According to GGA-PBEsol, Ta2ZrSi2 (space group P4/mbm) has a calculated band gap of 0.00 eV.
According to r2SCAN meta-GGA, Hg2Cd3Se4Te (space group Cm) has a lattice constant a of 22.91 Å, a lattice constant b of 4.420 Å, a lattice constant c of 6.210 Å, a density of 6.483 g/cm³, a mean distance to the nearest neighbour of 2.675 Å and a β of the conventional cell of 105.7 °.
At the GGA-PBEsol level, Ba3Mg2Cu2P4 (space group P-3m1) (remark: without LO-TO splitting) shows a top optical phonon of 325 cm-1.
At the DFT-LDA level, Mn2VNb (space group Fm-3m) (remark: without LO-TO splitting) shows a top optical phonon of 283 cm-1.
According to DFT-LDA, Sc2N (space group P63mc) (+2.4% biaxial strain in the (11-20) plane) has a density of states within about 0.2 eV of the Fermi level of 0.932 states/eV per atom, an energy relative to the unstrained cell of 12.80 meV/atom and a mean in-plane stress, positive in tension of 5.267 GPa.
According to r²SCAN+D3(BJ)-ATM, WSnCaO6 (space group P312) has a lowest optical phonon at the zone centre (negative if imaginary) of 64.76 cm⁻¹, a mean electronic relative permittivity of 4.088, a long-wavelength refractive index (mean over directions) of 2.022 and a birefringence (extraordinary less ordinary index) of -0.314.
According to Hartree-Fock, WNa3O3F3 (space group R3) has a lowest optical phonon at the zone centre (negative if imaginary) of 128.4 cm⁻¹.
At the HSE06 hybrid DFT level, Ta5W (space group P-1) shows a calculated band gap of 0.00 eV.
At the HSE06 hybrid DFT level, PtIr (space group Pmma) (in the unit cell of CoPt) (remark: doubtful) shows a mean Fermi velocity of 4.129 10⁵ m/s.
At the HSE06 hybrid DFT level, PtAgNaBr6 (space group P312) shows a volume of 30.7 Å³/atom.
According to GGA-PBEsol, Nb2Ta2AsN3 (space group Pmm2) ((001) in-plane biaxial strain of +1.6%, no out-of-plane cell relaxation) has an energy relative to the unstrained cell of 12.98 meV/atom and a mean in-plane stress, positive in tension of 10.33 GPa.
At the GGA-PBEsol level, BaSr2CaO4 (space group Cmmm) (-1.6% biaxial strain in the (001) plane) shows a volume of 16.5 Å³/atom.